Simulation summary

CoLi4F6 (space group Cmcm) by r2SCAN+U → mean Bader basin volume (Li) 2.8 Å³, mean Bader basin volume (Co) 9.0 Å³, mean Bader basin volume (F) 12.7 Å³
neodymium perchlorate (space group P6_3/m) by DFT-r2SCAN → mean Bader basin volume (Nd) 15.7 Å³, mean Bader basin volume (Cl) 5.2 Å³, mean Bader basin volume (O) 15.2 Å³
HgCsAsS3 (space group P2_1/c) by r2SCAN+rVV10 → mean Bader basin volume (Cs) 38.6 Å³, mean Bader basin volume (Hg) 24.0 Å³, mean Bader basin volume (As) 19.7 Å³, mean Bader basin volume (S) 31.0 Å³
HfBaSe2S (space group P4/mmm) by r2SCAN+rVV10 → mean Bader basin volume (Ba) 28.5 Å³, mean Bader basin volume (Hf) 12.3 Å³, mean Bader basin volume (Se) 32.5 Å³, mean Bader basin volume (S) 28.9 Å³
SrCuScTe2S (space group Cmcm) by DFT-r2SCAN → mean Bader basin volume (Sr) 19.5 Å³, mean Bader basin volume (Cu) 14.1 Å³, mean Bader basin volume (Sc) 11.3 Å³, mean Bader basin volume (Te) 39.1 Å³, mean Bader basin volume (S) 26.5 Å³
C18H12BeN2O2S2 (space group Aea2) by r2SCAN+rVV10 → mean Bader basin volume (N) 13.6 Å³, mean Bader basin volume (H) 6.5 Å³, mean Bader basin volume (Be) 1.4 Å³, mean Bader basin volume (C) 10.9 Å³, mean Bader basin volume (O) 15.7 Å³, mean Bader basin volume (S) 25.6 Å³
IrFe8Zr3 (space group R3m) by DFT-r2SCAN → mean Bader basin volume (Zr) 13.7 Å³, mean Bader basin volume (Fe) 13.6 Å³, mean Bader basin volume (Ir) 21.8 Å³
PtVTa6 (space group Pm-3) by DFT-r2SCAN → mean Bader basin volume (Ta) 16.9 Å³, mean Bader basin volume (V) 13.1 Å³, mean Bader basin volume (Pt) 23.0 Å³
VBO4 (space group I-4) by DFT-r2SCAN → mean Bader basin volume (V) 7.7 Å³, mean Bader basin volume (B) 1.1 Å³, mean Bader basin volume (O) 17.2 Å³
PbNbP2O8 (space group C2/m) by DFT-r2SCAN → mean Bader basin volume (Pb) 22.2 Å³, mean Bader basin volume (Nb) 10.5 Å³, mean Bader basin volume (P) 2.8 Å³, mean Bader basin volume (O) 15.7 Å³
K2Mo2O7 (space group P-1) by DFT-r2SCAN → mean Bader basin volume (K) 19.6 Å³, mean Bader basin volume (Mo) 9.9 Å³, mean Bader basin volume (O) 16.6 Å³
C6H16Cl2N2O3 (space group P21) by r2SCAN+rVV10 → mean Bader basin volume (C) 6.8 Å³, mean Bader basin volume (H) 4.1 Å³, mean Bader basin volume (O) 15.5 Å³, mean Bader basin volume (N) 11.6 Å³, mean Bader basin volume (Cl) 33.9 Å³
WTe2I (space group Pmmn) by r2SCAN+rVV10 → mean Bader basin volume (W) 16.1 Å³, mean Bader basin volume (Te) 31.4 Å³, mean Bader basin volume (I) 40.1 Å³
RhCuZnIn (space group F-43m) by DFT-r2SCAN → mean Bader basin volume (Rh) 18.3 Å³, mean Bader basin volume (Cu) 13.0 Å³, mean Bader basin volume (Zn) 12.4 Å³, mean Bader basin volume (In) 15.5 Å³
Ga2Ni6La3 (space group Im-3m) by DFT-r2SCAN → mean Bader basin volume (La) 22.2 Å³, mean Bader basin volume (Ni) 14.3 Å³, mean Bader basin volume (Ga) 17.2 Å³
Ni5Ti3 (space group P4/mmm) by DFT-r2SCAN → mean Bader basin volume (Ti) 9.5 Å³, mean Bader basin volume (Ni) 14.3 Å³
AlRuLa2 (space group P6_3cm) by DFT-r2SCAN → mean Bader basin volume (La) 24.5 Å³, mean Bader basin volume (Ru) 28.6 Å³, mean Bader basin volume (Al) 20.2 Å³
CuLa3Ge2 (space group Pnma) by DFT-r2SCAN → mean Bader basin volume (La) 26.2 Å³, mean Bader basin volume (Cu) 19.1 Å³, mean Bader basin volume (Ge) 31.7 Å³
Pt12AlSn3 (space group P4/mmm) by DFT-r2SCAN → mean Bader basin volume (Pt) 17.4 Å³, mean Bader basin volume (Al) 5.3 Å³, mean Bader basin volume (Sn) 13.5 Å³
Ba3Co3TeO14P2 (space group P321) by r2SCAN+U → mean Bader basin volume (Ba) 24.6 Å³, mean Bader basin volume (Co) 10.8 Å³, mean Bader basin volume (P) 2.9 Å³, mean Bader basin volume (Te) 8.5 Å³, mean Bader basin volume (O) 15.2 Å³
CuNi2O4 (space group Fd-3m) by r2SCAN+U → mean Bader basin volume (Cu) 10.5 Å³, mean Bader basin volume (Ni) 7.5 Å³, mean Bader basin volume (O) 10.6 Å³
Cu8GaAl2 (space group C2/m) by DFT-r2SCAN → mean Bader basin volume (Cu) 13.3 Å³, mean Bader basin volume (Ga) 12.8 Å³, mean Bader basin volume (Al) 7.6 Å³
PdIr2RhLa6 (space group R3) by DFT-r2SCAN → mean Bader basin volume (La) 28.2 Å³, mean Bader basin volume (Rh) 31.9 Å³, mean Bader basin volume (Ir) 34.7 Å³, mean Bader basin volume (Pd) 32.6 Å³
LaYSb (space group P4/nmm) by r2SCAN+rVV10 → mean Bader basin volume (La) 27.6 Å³, mean Bader basin volume (Y) 22.2 Å³, mean Bader basin volume (Sb) 42.3 Å³
C14H16N2O6S2 (space group P2_1/c) by r2SCAN+rVV10 → mean Bader basin volume (C) 8.9 Å³, mean Bader basin volume (H) 5.6 Å³, mean Bader basin volume (O) 18.4 Å³, mean Bader basin volume (N) 15.0 Å³, mean Bader basin volume (S) 16.4 Å³
Sn2Ag5 (space group C2/c) by DFT-r2SCAN → mean Bader basin volume (Ag) 18.4 Å³, mean Bader basin volume (Sn) 21.7 Å³
YLa3S4 (space group Cmmm) by DFT-r2SCAN → mean Bader basin volume (La) 22.6 Å³, mean Bader basin volume (Y) 15.8 Å³, mean Bader basin volume (S) 27.9 Å³
Nb2RaK2O7 (space group I4/mmm) by DFT-r2SCAN → mean Bader basin volume (K) 19.2 Å³, mean Bader basin volume (Ra) 22.9 Å³, mean Bader basin volume (Nb) 9.2 Å³, mean Bader basin volume (O) 14.3 Å³
Cr3IrN (space group Pm-3m) by DFT-r2SCAN → mean Bader basin volume (Cr) 9.3 Å³, mean Bader basin volume (Ir) 21.6 Å³, mean Bader basin volume (N) 8.7 Å³
RbNiVS3 (space group P21/m) by DFT-r2SCAN → mean Bader basin volume (Rb) 26.4 Å³, mean Bader basin volume (Ni) 11.4 Å³, mean Bader basin volume (V) 9.3 Å³, mean Bader basin volume (S) 25.7 Å³
Al4Pd2La3 (space group C2/m) by DFT-r2SCAN → mean Bader basin volume (La) 24.8 Å³, mean Bader basin volume (Pd) 29.7 Å³, mean Bader basin volume (Al) 19.7 Å³
strontium hexafluorophosphate (space group P-4m2) by r2SCAN+rVV10 → mean Bader basin volume (Sr) 15.8 Å³, mean Bader basin volume (P) 2.2 Å³, mean Bader basin volume (F) 14.3 Å³